Calculated properties

When a free-standing (100) film of 3 cation layers cut from body-centred tetragonal (P42/mnm) GaN (bare slab, Miller indices for a 5.5 × 5.5 × 3.2 Å cell) is calculated with HSE06 on r2SCAN+rVV10 geometries (remark: this method missed its lab check; the k-mesh can miss a band edge), the ionization energy (IE) from the bulk VBM to the mean vacuum level of the two faces is 6.28 eV.

We ran LDA on SrTiO<sub>3</sub> (perovskite, 8 f.u. cell, 4 Ca in place of Sr) (epitaxial (001) film, in-plane biaxial strain of +3%, single quasirandom supercell in space group Pm, a ≤ b in pseudocubic notation) (remark: not checked against measurements; the perovskite cell's tilts and polarity may come from its cation order; for one orientation of the dopants; the cell is polar, so this may be a frozen ferroelectric's response; omits the quantum motion that keeps real SrTiO3 non-polar; includes local shifts around the defects) and found that its ionic contribution to the polarization based on formal charges is 39.7 μC/cm2.